Compound	Symmetry	System	Method	Calculated maximum bandgap in the neighbourhood of the Fermi energy [eV]	Calculated energy of the lowest unoccupied state relative to the highest occupied state [eV]
As₃Ga₇InP₅	Cm	Ge replacing Ga (site 6 of 7), 14.3% Ge doping	DFT (r2SCAN)	0.225	0.000
Ga7Te10	R32	Al substituting for Te (site 1 of 5), 1 in 20	hybrid DFT (HSE06)	0.958	0.000